Q: What does PET-OMAD-S+D3(BJ) (machine-learned potential) give for Sb$_{2}$S$_{2}$Se (R3m) (remark: without LO-TO splitting)?
A: The maximum zone-center phonon frequency (no LO-TO splitting) is 268 cm^-1.

Q: What does HSE06 give for cesium sodium scandium chloride double perovskite (keeping the Cs$_{2}$NaTbCl$_{6}$ lattice) (remark: doubtful)?
A: The orientationally averaged effective hole mass (harmonic average) is 2.104 m0.

Task: estimate the PBEsol result for SnAuSb (P2$_{1}$3) (biaxial ε$_{∥}$ = +3%, (001) plane).
Answer: average volume per atom 25.0 Å³/atom

Q: What does r²SCAN give for CuTlSe (P6$_{3}$/mmc)?
A: The strong optical absorption onset E$_{onset}$ at 10 μm⁻¹ is 1.773 eV, the power reflection coefficient at 589 nm is 39.91 %, the index of refraction at 589 nm is 4.247, the optical constant k at λ = 589 nm is 0.860, the index of refraction at 193 nm is 1.446 and the optical constant k at λ = 193 nm is 1.905.

Task: estimate the LAK result for barium aluminum niobate (Ba$_{2}$AlNbO$_{6}$) (Fm-3m) (biaxial ε$_{∥}$ = +1%, (111) plane) (remark: doubtful: the result may have an error that comes from the set-up or the analysis).
Answer: electron effective mass 1.17 m0

Q: What does r²SCAN give for Sn$_{4}$Au$_{3}$ (C2/m)?
A: The average volume per atom is 24.0 Å³/atom.

Task: estimate the rVV10 result for CdBiI (P21/m).
Answer: computed bandgap energy 0.51 eV

Q: What does r²SCAN give for Al$_{5}$CuCo$_{4}$ (R-3m) (biaxial ε$_{∥}$ = +2%, (0001) plane)?
A: The length of lattice vector a is 4.105 Å, the unit cell dimension c is 24.53 Å, the calculated density is 6.044 g cm⁻³, the ⟨d$_{NN}$⟩ is 2.422 Å, the minimum first-shell distance around Co is 2.408 Å and the maximum first-shell Co–neighbour separation r$_{max}$ is 2.900 Å.

Q: What does RPA@r2SCAN give for SnIrTe$_{4}$ (P2/m)?
A: The formation enthalpy is -0.25 eV atom⁻¹.

Task: estimate the MS2 result for BiAlCa$_{2}$O$_{6}$ (I4/m).
Answer: computed smallest direct gap 1.913 eV

Task: estimate the HSE06 result for chalcopyrite copper aluminum disulfide (biaxial ε$_{∥}$ = +1%, (001) plane).
Answer: electron effective mass 0.30 m0
In experiments on unstrained CuAlS2 (I-42d), the electron mass is 0.12 m_e (single crystal, exciton reflectivity analysis).

Task: estimate the PET-MAD-S 1.6 (machine-learned potential) result for Bi$_{2}$SnAgTe$_{4}$ (P2/m) (P = 8 GPa).
Answer: average volume per atom 27.5 Å³/atom